{"compound": "C8H8Cl2N4Zn", "space_group": "Ccce, No. 68", "method": "r2SCAN+rVV10", "⟨V_Bader⟩(Zn) [Å3]": 9.5, "⟨V_Bader⟩(C) [Å3]": 10.2, "⟨V_Bader⟩(N) [Å3]": 13.0, "⟨V_Bader⟩(H) [Å3]": 5.7, "⟨V_Bader⟩(Cl) [Å3]": 33.5}